DFT results

Compound  Space group  Case  Theory  Result
O4TiV(010) surface  Cmmm  9.8 Å slab  DFT (PBEsol)  density of states within about 0.2 eV of the Fermi energy 0.347 states/eV per atom; spin polarization near the Fermi level 99.11 %; maximum local spin moment 1.330 Bohr magnetons
Al2As2GaInSb2  Pm  -  PET-OMat-S+D3(BJ) (machine-learned potential)  polycrystalline longitudinal sound velocity 4.318 km/s; polycrystalline transverse sound velocity 2.373 km/s; Debye temperature ΘD from the average sound velocity 261.6 K
Al5As3InP3  P1  -  DFT (PBE)  hole eff. mass (directional harmonic avg.) 0.261 m₀; mixing energy relative to Al2PAs and In2PAs in the Cm structure 7.448 meV per atom
AsGa4In2N5  Cm  -  PBE+D3  formation energy -0.19 eV/atom